{"compound": "amorphous Ga-Zn oxide (Ga:Zn = 2:1)", "system": "Ga atom (bonded to 4 O; 3.41 Å from the defect) at an O vacancy (charge +2; the missing O was bonded to 2 Ga and 1 Zn; nearest metals Ga at 1.8 Å, Zn at 2.3 Å, Ga at 2.4 Å, Ga at 3.1 Å and Ga at 3.1 Å)", "method": "DFT-r2SCAN", "remark": "such values missed their lab check; a learned potential made the glass", "NQCC C_Q for Ga-71 [MHz]": -21.0, "electric field gradient asymmetry parameter": 0.89}
{"compound": "non-crystalline In-Ga oxide of metal composition In:Ga = 1:5", "system": "Ga atom (bonded to 4 O at 1.82 to 1.87 Å) (the 3rd highest in coupling of 3 such), melt-quench model no. 4, without defects", "method": "DFT-r2SCAN", "remark": "such values missed their lab check; a learned potential made the glass; the sign means little, as η is near 1", "NQCC C_Q for Ga-71 [MHz]": -12.3, "electric field gradient asymmetry parameter": 0.92}
{"compound": "Ga2O3 with an amorphous structure", "system": "Ga atom (bonded to 5 O; 3.36 Å from the defect) at an O vacancy with one H 2.6 Å away (charge -1; as H on metal; the missing O was bonded to 4 Ga; the metals nearest to the vacant site are Ga at 1.5 Å, Ga at 1.8 Å, Ga at 2.3 Å, Ga at 2.3 Å and Ga at 3.3 Å)", "method": "DFT-r2SCAN", "remark": "such values missed their lab check; a learned potential made the glass; metals trap two of the electrons", "NQCC C_Q for Ga-71 [MHz]": -16.2, "electric field gradient asymmetry parameter": 0.06}
{"compound": "amorphous In-Ga-Zn-O (In:Ga:Zn = 1:4:1)", "system": "Ga atom (with a share of the trapped electrons; neighbours O at 1.91, 1.98 and 2.02 Å; nearest metal Ga at 2.65 Å; 1.55 Å from the defect) at an O vacancy holding one H (charge -1; as H on metal; the missing O was bonded to 2 Ga and 1 Zn; nearest metals Ga at 1.5 Å, Ga at 1.5 Å, Zn at 2.1 Å, Zn at 3.5 Å and Zn at 3.6 Å)", "method": "HSE06 on r2SCAN geometries", "remark": "such values missed their lab check; a learned potential made the glass; metals trap two of the electrons, and in HSE06 such forms are almost never as stable as charge +1", "NQCC C_Q for Ga-71 [MHz]": -29.2, "electric field gradient asymmetry parameter": 0.21}
{"compound": "non-crystalline Ga-Zn oxide of metal composition Ga:Zn = 5:1", "system": "Ga atom (bonded to 5 O at 1.85 to 2.25 Å), melt-quench model no. 5, without defects", "method": "DFT-r2SCAN", "remark": "such values missed their lab check; a learned potential made the glass; the sign means little, as η is near 1", "NQCC C_Q for Ga-71 [MHz]": 20.1, "electric field gradient asymmetry parameter": 0.96}
{"compound": "amorphous In-Ga-Zn-O (In:Ga:Zn = 2:3:1)", "system": "Ga atom (bonded to 5 O; 3.98 Å from the defect) at an O vacancy (charge +2; the missing O was bonded to 1 In, 1 Ga and 1 Zn; nearest metals Zn at 2.3 Å, In at 2.4 Å, Ga at 2.6 Å, In at 3.0 Å and In at 3.2 Å)", "method": "HSE06 on r2SCAN geometries", "remark": "such values missed their lab check; a learned potential made the glass; includes a lasting rearrangement of the glass", "NQCC C_Q for Ga-71 [MHz]": 9.5}
{"compound": "non-crystalline In-Ga oxide of metal composition In:Ga = 1:2", "system": "Ga atom (bonded to 5 O; 3.10 Å from the defect) at interstitial H (charge +1; as a hydroxyl; nearest metals Ga at 2.3 Å, In at 2.7 Å, Ga at 3.1 Å, In at 3.3 Å and Ga at 3.3 Å)", "method": "LAK on r2SCAN geometries", "remark": "such values missed their lab check; a learned potential made the glass", "NQCC C_Q for Ga-71 [MHz]": -21.8}
{"compound": "amorphous In-Ga-Zn-O (In:Ga:Zn = 3:2:1)", "system": "Ga atom (bonded to 6 O; to 5 O without the defect; 2.46 Å from the defect) at interstitial H (charge -1; as a hydroxyl; nearest metals Zn at 2.4 Å, Ga at 2.4 Å, Ga at 2.5 Å, Ga at 2.7 Å and In at 2.9 Å)", "method": "LAK on r2SCAN geometries", "remark": "such values missed their lab check; a learned potential made the glass; metals trap two of the electrons, and in HSE06 such forms are almost never as stable as charge +1; includes a lasting rearrangement of the glass", "NQCC C_Q for Ga-71 [MHz]": 4.2}
{"compound": "amorphous Ga-Zn oxide (Ga:Zn = 1:1)", "system": "Ga atom (bonded to 4 O; 3.79 Å from the defect) at an O vacancy (charge 0; the missing O was bonded to 1 Ga and 2 Zn; nearest metals Ga at 1.5 Å, Zn at 1.6 Å, Zn at 1.8 Å, Zn at 2.9 Å and Zn at 3.8 Å)", "method": "DFT-r2SCAN", "remark": "such values missed their lab check; a learned potential made the glass", "NQCC C_Q for Ga-71 [MHz]": 15.1, "electric field gradient asymmetry parameter": 0.56}
{"compound": "amorphous In-Ga-Zn oxide (In:Ga:Zn = 1:3:6)", "system": "Ga atom (bonded to 4 O; 2.52 Å from the defect) at an O vacancy (charge +2; the missing O was bonded to 2 Ga and 2 Zn; nearest metals Zn at 2.1 Å, Ga at 2.5 Å, Zn at 2.5 Å, Ga at 3.3 Å and Ga at 3.3 Å)", "method": "LAK on r2SCAN geometries", "remark": "such values missed their lab check; a learned potential made the glass; includes a lasting rearrangement of the glass", "NQCC C_Q for Ga-71 [MHz]": 27.6}